monoclinic HfO2 (space group P21/c), interstitial Ag, net spin 1 μB at charge 0 and 0 μB at charge -1
functional: r2SCAN
remark: one charge is never the lowest (negative U); such energies were too low in their lab check
vertical photoionization energy (electron release from charge -1): 2.15 eV